Simulation summary

rutile stannic oxide (No. 136), Mo_Sn defect, charge 0, spin 1, about C2h symmetry, nucleus: Sn with 6 O at 2.06 to 2.07 Å, 3.72 Å from the atom with the most spin, mean of 2 alike by HSE06 (remark: the isotropic part lacks core polarization) -> principal ¹¹⁹Sn hyperfine value (smallest in size) -81.7 MHz, principal ¹¹⁹Sn hyperfine value (middle in size) -81.7 MHz, principal ¹¹⁹Sn hyperfine value (largest in size) -88.6 MHz